compound	case	method	remark	result
Si substituting for Al at the coincidence interface of RuAl(110) with Ti-terminated TiN(111)	one solute atom per 1.64 nm², matched at 13:21 surface cells, rotated by 11.3°, TiN strained by 1.7% and -1.2%	DFT-r2SCAN	not checked against measurements; an idealized interface, with no sites tried inside the TiN	minimum segregation energy over all sites, relative to a substitutional site in bulk RuAl (negative if bound) -0.27 eV
Al(CH3CH(CH2)CH3)F fragment adsorbed on the aluminum-terminated (110) surface of Al3Ti	-	r2SCAN+rVV10//rev-vdW-DF2	the same calculation in rev-vdW-DF2 missed its lab check	ΔE_form (ref. Al(s), CH4(g), HF(g), H2(g)) 0.01 eV